When the etch step *Hf + *OH + HF(g) → *Hf-F + H2O(g) (HF turning OH into H2O) on aminated (001) surface of monoclinic HfO₂, with 3.8 bridging NH₂ and 3.8 bridging OH per nm² (1.06 nm² slab cell) is calculated with rev-vdW-DF2//r2SCAN+rVV10 (remark: not checked against measurements; a higher saddle may lie on the way; other bonds change too; the path doesn't form the gaseous product; the surface is metastable, as it has a lower form), the overall activation energy with desorption included, taken as the largest climb from any state to a later one is 0.27 eV.